According to HSE12s, Zr₆InBi intermetallic (No. 200) has a density of states within about 0.2 eV of the Fermi level of 1.032 states/eV per atom.

According to r2SCAN+rVV10, the iron silicide FeSi (No. 221) (under biaxial strain of +1.5% in the (111) plane, other dimensions fixed) (remark: doubtful: the k-mesh, or the interpolation on it, may be too coarse) has a density of states within about 0.2 eV of the Fermi level of 0.259 states/eV per atom and a mean Fermi velocity of 1.574 10⁵ m/s.